Computed values

Task: estimate the BEEF-vdW result for Ru4NiPd3P4 in P-43m.
Answer: volume 14.4 Å³ per atom

Task: estimate the PBEsol+SOC result for Mo2 S5 Se1 W1 in P3m1.
Answer: calculated band gap 0.56 eV